First-principles data

compound & symmetry & case & method & result \\
\hline
VPt12Pd3 & P4/mmm & - & r2SCAN+SOC & electronic DOS in a window of about ±0.4 eV centered on the Fermi energy 1.233 states/eV per atom \\
ScGe$_{2}$TaO$_{8}$ & I$\bar{4}$m2 & neutral interstitial H atom, supercell of 24 atoms & DFT-r2SCAN & net magnetic moment of the simulation cell (spin only) 1 μ_B \\